Computed values

Calculations on Ba$_{4}$Te$_{2}$I$_{3}$ (space group P$\bar{3}$m1, no. 164) (partner: Ag(001)) with r2SCAN yield a work of adhesion W$_{ad}$ on Ag(001) (r2SCAN) of 0.11 J/m^2, a ratio of work of adhesion to work of cohesion for the interface with Ag(001) (DFT-r2SCAN) of 0.06 and a γ$_{int}$ with Ag(001) (r2SCAN) of 0.90 J/m^2.
With r2SCAN, we obtain for ZnWO$_{4}$ (space group P2/c, no. 13) (partner: Ag(001), face: (0 1 0)) a work of adhesion W$_{ad}$ on Ag(001) (r2SCAN) of 0.31 J/m^2, a ratio of work of adhesion to work of cohesion for the interface with Ag(001) (DFT-r2SCAN) of 0.16 and a γ$_{int}$ with Ag(001) (r2SCAN) of 1.15 J/m^2.
With r2SCAN, we obtain for ordered Cd$_{0.2}$Zn$_{0.8}$S (space group I$\bar{4}$, no. 82) (partner: Ag(001)) a work of adhesion W$_{ad}$ on Ag(001) (r2SCAN) of 0.48 J/m^2.
With r2SCAN, we obtain for SrSc$_{2}$Te$_{4}$ (space group Pnma, no. 62) a work of adhesion W$_{ad}$ on Ag(001) (r2SCAN) of 0.50 J/m^2 and a ratio of work of adhesion to work of cohesion for the interface with Ag(001) (DFT-r2SCAN) of 0.25.
With r2SCAN, we obtain for Ti3GeO8 (space group P2/m) (partner: Ag(001)) a work of adhesion W$_{ad}$ on Ag(001) (r2SCAN) of 0.41 J/m^2, a ratio of work of adhesion to work of cohesion for the interface with Ag(001) (DFT-r2SCAN) of 0.21 and a γ$_{int}$ with Ag(001) (r2SCAN) of 1.29 J/m^2.
Calculations on La$_{3}$AlO$_{6}$ (space group Cmc2$_{1}$, no. 36) (partner: Ag(001), face: (1 0 0)) with r2SCAN yield a work of adhesion W$_{ad}$ on Ag(001) (r2SCAN) of 0.23 J/m^2, a ratio of work of adhesion to work of cohesion for the interface with Ag(001) (DFT-r2SCAN) of 0.11 and a γ$_{int}$ with Ag(001) (r2SCAN) of 2.30 J/m^2.
With r2SCAN, we obtain for Zr$_{3}$SiO$_{8}$ (space group I$\bar{4}$2m, no. 121) (partner: Ag(001), face: (1 1 2)) a work of adhesion W$_{ad}$ on Ag(001) (r2SCAN) of 0.45 J/m^2.
With r2SCAN, we obtain for Sc$_{2}$(SeO$_{3}$)$_{3}$ (space group P6$_{3}$/m, no. 176) a work of adhesion W$_{ad}$ on Ag(001) (r2SCAN) of 0.09 J/m^2, a γ$_{int}$ with Ag(001) (r2SCAN) of 1.30 J/m^2 and a ratio of work of adhesion to work of cohesion for the interface with Ag(001) (DFT-r2SCAN) of 0.05.
Calculations on Ti$_{3}$SnO$_{8}$ (space group Cmmm, no. 65) (partner: Ag(001)) with r2SCAN yield a work of adhesion W$_{ad}$ on Ag(001) (r2SCAN) of 0.54 J/m^2.
Calculations on ReO3-type ScF$_{3}$ with r2SCAN yield a work of adhesion W$_{ad}$ on Ag(001) (r2SCAN) of 0.12 J/m^2, a γ$_{int}$ with Ag(001) (r2SCAN) of 1.54 J/m^2 and a ratio of work of adhesion to work of cohesion for the interface with Ag(001) (DFT-r2SCAN) of 0.06.
Calculations on La$_{3}$GaSe$_{2}$ (space group Immm, no. 71) with r2SCAN yield a work of adhesion W$_{ad}$ on Ag(001) (r2SCAN) of 1.20 J/m^2.